Computed values

Task: estimate the r2SCAN meta-GGA result for Mn substituting for Pd (site 1 of 2) in D022 Pd3Ta (space group I4/mmm, No. 139) (1 in 27).
Answer: electronic DOS in a window of about ±0.4 eV centered on the Fermi energy 0.377 states/eV per atom, spin polarization around the Fermi energy -7.02 %, net μ_spin per cell 3.598 Bohr magnetons and maximum site-projected spin moment 3.450 Bohr magnetons